Compound; Symmetry; Case; Method; Result
ordered As2Se1.5Te1.5; Cm; -2% biaxial strain in the (100) plane; r²SCAN+D3(BJ); lowest optical phonon frequency at Γ (imaginary shown as negative) 37.56 cm⁻¹
In2Al3Sb4As; R3m; -; PET-OMAD-S (machine-learned potential); E_f -0.12 eV per atom